Computed values

At the r2SCAN level, ZnSc2SnN4 [Pm, No. 6] (on the lattice of ZnGa2SnN4) shows a mean nearest-neighbour (NN) spacing of 1.983 Å and an avg. NN distance at the Sc site (4 neighbors) of 2.019 Å.
At the rVV10 level, AgNCO [Pm, No. 6] (Pm order with 0% unlike pairs) shows a volume per atom of 14.3 A^3/atom.
According to r²SCAN+D3(BJ), Ga2Te5 [Cmc21, No. 36] has an E_f of -0.28 eV atom⁻¹.
At the HSE06 level, Ru6In5P [Immm, No. 71] shows a density of states N(E) averaged over approximately EF ± 0.4 eV of 0.425 states/eV per atom.
According to r2SCAN, MoCo [Pm-3m, No. 221] (remark: not the ground state) has a volume per atom of 13.5 A^3/atom.
According to PBEsol, Ba2MnWO6 [Fm-3m] (at 10 GPa) has a calculated bandgap of 0.00 eV.
At the PBEsol level, Mo2Co3Ag2 [R3m, No. 160] shows a volume per atom of 13.7 A^3/atom.
At the HSE06 level, Sn2SeTe [Cm] (on the lattice of Pb2SeTe) shows an electron effective mass m* of 0.21 mₑ.
According to SevenNet-0 (machine-learned potential), CrIr3Ru2 [Amm2, No. 38] (-1.5% uniaxial strain along [010]) has a volume per atom of 13.8 A^3/atom.
According to SevenNet-0+D3(BJ) (machine-learned potential), CuS2C2O6F6 [P-1, No. 2] (-1.5% uniaxial strain along [010]) has an E(ε) − E(0) of 0.244 meV atom⁻¹ and a uniaxial stress (tension positive) of -0.425 GPa.
According to rSCAN, PtPdGeSi [Pm, No. 6] (+2% uniaxial strain along [001]) has a density of states N(E) averaged over approximately EF ± 0.2 eV of 0.262 states/eV per atom.
According to r2SCAN, TaRh [Pm-3m, No. 221] has a volume per atom of 16.0 A^3/atom.
According to HSE06, SrAu4Bi4 [I4/m, No. 87] has a density of states N(E) averaged over approximately EF ± 0.2 eV of 0.286 states/eV per atom.
At the HSE06 level, GeBi2Te4 [R-3m] (+2% biaxial strain in the (10-10) plane, other dimensions held) shows a calculated bandgap of 1.12 eV. In the lab, unstrained GeBi2Te4 (R-3m) shows a band gap of 0.23 eV.
According to HSE06, Cs2TeCl4Br2 [I4/mmm, No. 139] has a calculated bandgap of 3.08 eV.
At the LDA level, Cr2Ga2Se5 [P-3m1, No. 164] shows an isotropic Poisson ratio (VRH) of 0.277.
At the r2SCAN level, Rb2KRuF6 [Fm-3m, No. 225] shows a net magnetic moment μ of 0.10 μB per atom.
At the HSE06 level, KB2BiO6 [R-3] shows a D_calc of 4.495 g/cm3, a mean nearest-neighbour (NN) spacing of 1.584 Å, a lattice parameter a of 4.989 Å, a c-axis lattice parameter of 18.80 Å and an avg. NN distance at the Bi site (6 neighbors) of 2.087 Å.
At the PBEsol level, Au2InBi2 [P63/mmc, No. 194] (at 4 GPa) shows a density of states N(E) averaged over approximately EF ± 0.2 eV of 0.332 states/eV per atom.
At the r²SCAN+rVV10 level, W2N3I3 [Pm] shows a volume per atom of 23.7 A^3/atom.
According to PBEsol, Sn3Si3C4Ge2 [Cm, No. 8] (+1.6% biaxial strain in the (001) plane) has a volume per atom of 16.7 A^3/atom.
At the r2SCAN level, PbAl2HfO6 [Amm2, No. 38] shows an electron effective mass m* of 0.84 mₑ.
According to r2SCAN, Mg3P2O8 [Cmce, No. 64] (+2% biaxial strain in the (001) plane, other dimensions held) has a mean nearest-neighbour (NN) spacing of 1.657 Å, a min. P–1NN distance of 1.539 Å and a maximum distance from P to its first-shell neighbors of 1.592 Å.
At the PET-OMat-S (machine-learned potential) level, Ru4Rh3 [I4/mmm, No. 139] shows an arithmetic mean of the Voigt and Reuss shear moduli of 166.9 GPa, a modulus of elasticity (Hill average) of 415.8 GPa, an elastic tensor component C11 of 535.7 GPa, an elastic tensor component C12 of 82.43 GPa, an elastic tensor component C13 of 197.0 GPa and an elastic tensor component C33 of 428.8 GPa.